First-principles data

- Pt2Te3Se (Pmc21): DFT (r2SCAN) (remark: doubtful: it includes the strain energy of another functional's geometry) excess enthalpy over a mechanical mixture of Pnma PtTe2 and Pnma PtSe2 -7.861 meV/atom
- Pt2TeSe3 (Pmc21): PET-OMAD-S (machine-learned potential) excess enthalpy over a mechanical mixture of Pnma PtTe2 and Pnma PtSe2 -4.945 meV/atom